First-principles data

Q: What does rev-vdW-DF2 give for atomic oxygen adsorbed on rhodium (111) with CH3C preadsorbed at 6.0 per nm² (lateral cell area: 1.01 nm²)?
A: The closest O(ads)–Rh(surf) contact is 2.00 angstrom.